First-principles data

Q: What does HSE give for Si on N's site in wurtzite AlN (space group P63mc) (charge +2, spin 3/2, about C3v symmetry)?
A: The summed spin population Σρ(Al) is 0.64 electrons, the summed spin population Σρ(N) is 0.91 electrons and the summed spin population Σρ(Si) is 1.45 electrons.

Task: estimate the r2SCAN+rVV10 result for initially bare Si0.5Ge0.5(100), with buckled dimers (p(2×2)), after adsorbing 4.9 Br per nm² (1.23 nm² cell) (remark: one random arrangement of the alloy).
Answer: Q$_{Bader}$ (mean) of added Br bound to 1 Si -0.68 e and d(Br-Si), mean for added Br bonded to 1 Si 2.228 Å